DFT results

H2O adsorbed on a full inhibitor layer of (dimethylamino)trimethylsilane (bound by SiMe3(NMe2) + H* → SiC3H9* + C2H7N; 2.0 per nm²) on β-Si₃N₄(0001) surface terminated with 6.0 OH nm⁻² and 6.0 NH nm⁻² (slab cell with a surface area of 1.50 nm²) was studied in r2SCAN+rVV10 (remark: the slab has a lower form), where its shortest distance from the molecule's H to the surface's O equals 1.83 Å, its shortest distance from the molecule's O to the surface's H equals 2.26 Å and its net Bader charge of the adsorbed molecule equals -0.02 e.
Within r2SCAN+rVV10, bis(2,4-dimethylpentadienyl)ruthenium adsorbed on a full inhibitor layer of bis(dimethylamino)dimethylsilane (bound by SiMe2(NMe2)2 + H* → SiC4H12N* + C2H7N; 2.1 per nm²) on amorphous SiO2 with 4.1 OH per nm² (1.45 nm² cell) (remark: one patch of a glass that a learned potential made; the slab has a lower form) is found to have a shortest distance from the molecule's H to the surface's O of 2.53 Å, a height of the precursor's Ru above the undisturbed layer's top heavy atom of 1.3 Å and a net Bader charge of the adsorbed molecule of 0.01 e.
Within r2SCAN+rVV10, H2 adsorbed on a full inhibitor layer of acetic acid (bound by AcOH + OH* → C2H3O2* + H2O; 4.1 per nm²) on amorphous TiO₂ surface with an OH density of 4.1 nm⁻² (slab cell with a surface area of 1.46 nm²) (remark: one patch of a glass that a learned potential made) is found to have a shortest distance from the molecule's H to the surface's O of 2.71 Å and a net Bader charge of the adsorbed molecule of 0.00 e.